Calculated properties

Task: estimate the transition-state theory on HSE06-D3(BJ)//r²SCAN+rVV10 with a CCSD(T) cluster correction result for the etch step (*O)SiF3 + HF(g) + NH3(g) → *OH + NH3(g) + SiF4(g) (HF breaking the last Si-O back bond, with NH3 as the proton's relay; once the site has reacted with 2 HF) on α-quartz SiO2(10-10) with 7.6 vicinal silanols per 100 Å² (lateral cell size: 1.31 nm²) (remark: r2SCAN+rVV10 missed its lab check on barriers; a higher saddle may lie on the way; a proton is already shared or passed in the adsorbed state).
Answer: log base 10 of the per-second reaction rate constant of the adsorbed species at 25 °C -11.5, log base 10 of the per-second reaction rate constant of the adsorbed species at 250 °C -1.1 and log base 10 of the per-second reaction rate constant of the adsorbed species at 600 °C 4.5